Compound; Symmetry; System; Functional; Result; experiment
NaCl-type ThN; -; -; Eliashberg theory (on r2SCAN's linear response, with PBEsol's spin-orbit correction); "clean-limit coherence length (r2SCAN, with any SOC correction) 67 nm; λ⟨ω²⟩ (r2SCAN, with any SOC correction) 567 meV²; r2SCAN logarithmically averaged phonon energy ħω_log, with the spin-orbit coupling correction if any 20.6 meV"; -
LiSbO3; Pnna, #52; -; DFT-HSE06; κL along the highest-κL direction (BTE, HSE06, 300 K) 4.27 W m-1 K-1; -
Bi12SbO20; I23; -; r2SCAN, from the optical spectrum; free-carrier plasma frequency ωp 1.50 eV; -
La2SrTe4; I-42d, #122; -; DFT-HSE06; calculated E_gap 1.9 eV; -
Cu2CdSiTe2S2; Fmm2; -; r2SCAN+rVV10; "D_calc 5.31 g cm⁻³; E_compound − E_competing phases 73 meV per atom; cohesive energy of the solid 3.55 eV/atom"; -
HfCa6S8; Fm-3m, #225; -; Boltzmann equation in r2SCAN; "relative coherence contribution to the lattice thermal conductivity at room temperature (BTE, r2SCAN) 6.37 %; ratio of maximum to minimum directional lattice thermal conductivity at room temperature from the Boltzmann transport equation with the r2SCAN functional 1.00; lattice thermal conductivity along the least conductive direction at room temperature (r2SCAN) 5.46 W m-1 K-1; mean relative phonon linewidth at room temperature (BTE, r2SCAN) 0.96 %; BTE-calculated mean phonon thermal conductivity κph at room temperature using the r²SCAN functional 5.46 W m-1 K-1"; -
pilsenite (Bi4Te3); R-3m; (10-17) surface; r2SCAN+rVV10; work function Φ 4.2 eV; -
Ga2ZnTeS3; P2/m, #10; -; a photodiode's simulation (drift-diffusion, with HSE06's gap and carriers and r2SCAN+rVV10's spectrum); "photodiode 3 dB bandwidth 2.79 GHz; bandwidth × quantum efficiency 0.05 GHz; saturation photocurrent density 601.7 A/cm²; quantum efficiency at a wavelength of 980 nm 2 %"; -
ordered Mg0.5Hg0.5Ag; I-4m2, #119; -; DFT-r2SCAN; minimum eigenvalue of the electron-phonon resistivity tensor ρe-ph at room temperature 5.52 uOhm cm; -
Mg2VRh5B2; P4/mbm; (310) surface; DFT-r2SCAN; E_surf 2.2 J m-2; -
α-PbO2-type SnO2; Pbcn, #60; -; r2SCAN+rVV10; E_form -1.9 eV/atom; SnO2 (tetragonal, P42/mnm): formation enthalpy = -580.7 kJ/mol, or -2.006 eV/atom (298 K)
V3LiO8; P2_1/m, #11; -; r2SCAN+rVV10; "D_calc 3.63 g cm⁻³; E_compound − E_competing phases -8 meV per atom; cohesive energy of the solid 5.81 eV/atom"; -